At the harmonic transition-state theory on RPBE//rev-vdW-DF2 level, CO2* → CO* + O* on Ir(111) shows a common logarithm of the rate constant of the back reaction in s⁻¹ per site, at 300 °C and unit coverages of 1.0 and a reactive sticking coefficient at 300 °C (log10) of -12.6. At the ωB97M-V//ωB97X-D3(BJ) level, gaseous In(OSiH3) (name: (siloxo)indium) shows an In 5p character of the added electron's orbital in the geometry-optimised anion of 96 % and an rms radius of the anion orbital holding the extra electron after geometry relaxation of 2.8 Å. At the optB88-vdW//rev-vdW-DF2 level, cyclo[CCH2CH2CHCHCHCH2CH]* → cyclo[CCH2CHCHCHCHCH2CH]* + H* on θ-CuAl2(001) with Al termination (remark: not checked against measurements) shows a ΔE of reaction with adsorbates at infinite separation of 0.62 eV. At the PBE0-D3(BJ)//ωB97X-D3(BJ) level, gaseous WCl2 (name: tungsten dichloride) (remark: a ground state's spin is unsure) shows a triplet energy relative to the quintet (without ZPE) of 0.47 eV.